Calculated properties

Within r²SCAN-D4//ωB97X-D3(BJ), the gas-phase dissociation CrO2H(OiPr) → Cr(O)H(OiPr) + O (remark: not checked against measurements; the double hybrid and the other functionals disagree) is found to have a BDE(0 K) of 5.39 eV.